Re (rhenium) (P6_3/mmc) (under [2-1-10] uniaxial tensile stress) was studied in DFT-r2SCAN (remark: in r2SCAN the structure is unstable, or nearly so, even before it's strained), where its length of the most stretched Re–Re bond at 0% tensile strain equals 2.756 Å, its length of the most stretched Re–Re bond at 1% tensile strain equals 2.784 Å, its length of the most stretched Re–Re bond at 2.5% tensile strain equals 2.825 Å, its length of the most stretched Re–Re bond at 5% tensile strain equals 2.894 Å and its length of the most stretched Re–Re bond at 7.5% tensile strain equals 2.963 Å.